Calculated properties

trigonal Pd2In3 (#164), gallium atom occupying an indium lattice site (11-fold site), 1-in-27 replacement; r2SCAN+SOC; density of states within about 0.4 eV of the Fermi level: 0.257 states/eV per atom
monoclinic Y4ScSe7 (#8), neutral yttrium vacancy defect (site 1 of 4), 36-atom supercell, referenced to the pure elements; SOGGA (remark: doubtful: it includes the strain energy of another functional's geometry); formation energy: 3.88 eV
YGeS (P4/nmm), (101) surface, 13.7 Å film; PET-OMat-S (machine-learned potential); surface energy: 0.83 J/m2
Ca12Sn3SiO4 (P4/mmm); r²SCAN; volume: 22.1 Å³/atom
Zr2N2Se (P63/mmc), P substituting for N, 1 in 16; MS-PBEl; calculated widest gap near the Fermi level: 0.252 eV; calculated gap between filled and empty levels: 0.252 eV
monoclinic Ba3WO5Cl2 (#11), neutral tungsten vacancy defect, 44-atom simulation cell; r2SCAN+D3(BJ)-ATM; net spin moment of the cell: 2 μB; largest spin moment on one atom: 0.500 μB
trigonal HgBiAs (#156), (11-20) surface plane, d_slab = 8.2 Å; LDA; electron affinity: 4.03 eV
trigonal Hf3VAl2C2 (#156), (11-20) surface plane, d_slab = 4.7 Å; HSE06; work function: 3.54 eV
hexagonal CaCuP (#194), germanium atom occupying a phosphorus lattice site, with 25% germanium; SCAN; density of states within about 0.4 eV of the Fermi level: 0.175 states/eV per atom
trigonal Mg3Nb6O11 (#164), gallium atom occupying a magnesium lattice site (4-fold site), 1-in-6 replacement; HSE06; calculated widest gap near the Fermi level: 0.822 eV; calculated gap between filled and empty levels: 0.000 eV
half-Heusler ZrNiBi; LDA; density of states within about 0.4 eV of the Fermi level: 0.714 states/eV per atom
monoclinic Sr3Au2Ga4 (#12); MACE-MPA-0 (machine-learned potential); volume: 24.9 Å³/atom
tetragonal Na2CdGeSe4 (#82), neutral sodium antisite on the cadmium site, 32-atom simulation cell; DSH; calculated gap between filled and empty levels: 0.000 eV; net spin moment of the cell: 1 μB; largest spin moment on one atom: 0.056 μB
ScZnIn (P-62m), (10-10) surface, 13.1 Å film; PBEsol; surface energy: 1.25 J/m2
orthorhombic ordered Sn0.5GeSi1.5N4 (#44), phosphorus atom occupying a nitrogen lattice site (next to 2 Ge and 2 Si), 1-in-16 replacement; RS-DDH; calculated widest gap near the Fermi level: 1.942 eV; calculated gap between filled and empty levels: 1.942 eV
orthorhombic TiCo (#62), (100) surface plane, d_slab = 10.4 Å; r2SCAN+rVV10; work function: 3.46 eV